Simulation summary

A two-dimensional (2D) nanosheet of Ga2InTe3 [Cm, #8] (1-layer slab) was studied in HSEsol+SOC, where its E_vac − E_CBM equals 3.4 eV.
The (100) surface of Cd5OS4 [I-4m2] (6.1 Å film) was studied in DFT (PBEsol) (remark: doubtful: the cells may differ in a second way, such as a distortion that only some of them made, so their differences needn't come from the stated change), where its E_vac − E_CBM equals 4.6 eV.
Within r2SCAN+D3(BJ)-ATM, the (001) UK2O4 surface [I4/mmm, #139] (film 19.8 angstroms in thickness) is found to have an E_vac − E_CBM of 2.0 eV.
Within r2SCAN meta-GGA, the (010) surface of Zn5S2SeTe2 [Cm] (8.1 Å film) is found to have an E_vac − E_CBM of 3.3 eV.
the (10-11) hexagonal Y2O3 surface [P-3m1, #164] (film 11.1 angstroms in thickness) was studied in DFT (PBEsol), where its E_vac − E_CBM equals 1.5 eV. Experimentally, Y2O3 (Ia-3) has an electron affinity of 1.84 eV.
A two-dimensional (2D) nanosheet of SnTi2Hf2S10 [C2/m, #12] (thickness of 2 layers) was studied in rVV10, where its E_vac − E_CBM equals 5.8 eV.
Within r2SCAN meta-GGA, the (11-20) HgMnTe2 surface [R-3m, #166] (film 3.8 angstroms in thickness) is found to have an E_vac − E_CBM of 4.4 eV.
Within r2SCAN meta-GGA, the (010) In2B2As3Sb surface [Cm, #8] (film 9.3 angstroms in thickness) is found to have an E_vac − E_CBM of 4.3 eV.